formula  symmetry  theory  E_form [eV per atom]
Ta3ZnS6  #11  GGA-PBEsol  -1.0